Simulation summary

Task: estimate the r2SCAN+rVV10 result for gold(II) sulfate (AuSO₄) (P-1) (remark: without LO-TO splitting).
Answer: top optical phonon 1281 cm⁻¹

Task: estimate the r2SCAN result for Mg3N2 (Ia-3).
Answer: band gap's slope at 300 K (by thermal expansion) -0.14 meV/K, band gap's zero point shift (by thermal expansion) -52 meV and band gap's shift at 300 K (by thermal expansion) -72 meV